cubic ordered Cd0.25Hg0.75S [P-43m]
functional: TM
remark: doubtful: the gap is so narrow that the bands may be crossed or inverted
calculated min. direct gap: 0.024 eV

trigonal magnesium monosulfide (MgS) [P3m1]
functional: DFT (PBEsol)
calculated min. direct gap: 3.323 eV

GaAlSe2 [I4/mcm]
functional: HSE06 hybrid DFT
calculated min. direct gap: 0.686 eV

Te [P3121], +1.8% shear strain between [11-20] and [1-100]
functional: HSE06 hybrid DFT
calculated min. direct gap: 1.007 eV
ΔE vs. the undeformed cell: 0.271 meV per atom
τ_shear: 0.145 GPa
expt.: unstrained Te (P3121): band gap 0.33 eV (0 K)

monoclinic CdAsP [C2], at the lattice parameters of CdSbP
functional: DFT-LDA
calculated min. direct gap: 1.014 eV

monoclinic Pb2LaNbO6 [C2/m]
functional: mBJ
calculated min. direct gap: 3.312 eV

C6H6AlIO2 [P-1]
functional: DFT-LDA
calculated min. direct gap: 3.089 eV

SrGe2I6 [C2/m], -1% biaxial strain in the (001) plane
functional: B3LYP
calculated min. direct gap: 3.541 eV

triclinic C18H4F4N4S4 [P-1], at a pressure of 1.5 GPa
functional: HLE17
calculated min. direct gap: 1.701 eV

cubic Ti6Ga2O [Fm-3m]
functional: vdW-DF-cx
remark: doubtful: the gap is so narrow that the bands may be crossed or inverted
calculated min. direct gap: 0.163 eV

Ge2STe [R3m], +1.5% biaxial strain in the (0001) plane
functional: optB88-vdW
calculated min. direct gap: 0.858 eV

scheelite-type hafnium germanate, biaxially strained by +2.4% in the (110) plane
functional: LDA (VWN)
calculated min. direct gap: 4.003 eV